r2SCAN run on underdense amorphous InGaZnO4 of density 5.53 g/cm³, O atom (bonded to 1 Ga and 3 Zn at 1.89 to 2.20 Å), melt-quench model no. 3, without defects (remark: such values missed their lab check; a learned potential made the glass) finished: ¹⁷O quadrupole coupling constant (C_Q) = -1.75 MHz, η (EFG) = 0.53